HCl/m-WO₃(001) at a coverage of 0.9 HCl per nm², starting from the clean surface (1.08 nm² supercell) was studied in r2SCAN+rVV10, where its mean Bader charge (added H bonded to 1 O) equals 0.63 e and its mean H-O bond length (added H bonded to 1 O) equals 1.022 Å.
GaN(10-10), with one OH on each top Ga and one H on each top N, after adsorbing 6.1 HCl per nm² (0.99 nm² cell) was studied in r2SCAN+rVV10 (remark: a rebuilt layer, which a real surface needn't reach), where its mean Bader charge (added Cl bonded to 1 Ga) equals -0.63 e and its mean Cl-Ga bond length (added Cl bonded to 1 Ga) equals 2.175 Å.
a rearranged form of bare C54-TiSi2(001), after adsorbing 5.1 Br per nm² (1.57 nm² cell) was studied in r2SCAN+rVV10 (remark: a rebuilt layer, which a real surface needn't reach), where its mean Bader charge (added Br bonded to 1 Ti) equals -0.52 e and its mean Br-Ti bond length (added Br bonded to 1 Ti) equals 2.390 Å.
Within r2SCAN+rVV10, hydroxylated monoclinic ZrO₂(1̄11) with 4.5 μ-OH per nm², after adsorbing 3.0 HCl/nm² (1.33 nm² supercell) (remark: a rebuilt layer, which a real surface needn't reach) is found to have a mean Bader charge (added H bonded to 1 O) of 0.62 e and a mean H-O bond length (added H bonded to 1 O) of 0.978 Å.